Hf3Zr2TaN6 [P3m1], neutral Hf-on-Zr antisite (site 2 of 2), 48-atom cell by DFT (PBEsol) → density of states within about 0.4 eV of the Fermi level 0.277 states/eV per atom